| Crystal | System | Theory | Remark | Initial-state chemical shift of the O 1s binding energy from its mean in the defect-free film [eV] | Initial-state O 1s core-level binding energy shift relative to the same atom in the defect-free structure [eV] |
|---|---|---|---|---|---|
| low-density a-InGaZnO4 (ρ = 4.75 g/cm³) | O atom (of a hydroxyl; neighbours In at 2.12 Å (which has 5 O), In at 2.40 Å (5 O); H at 0.979 Å; 0.98 Å from the defect) at interstitial H (charge +1; as a hydroxyl; nearest metals In at 2.6 Å, In at 2.6 Å, In at 3.0 Å, Ga at 3.0 Å and Zn at 3.3 Å) | DFT (r2SCAN) | not checked against measurements; a learned potential made the glass; without the cell's charged background, about 0.2 eV higher per unit of positive charge; with the core hole its sign may differ | 0.91 | 0.92 |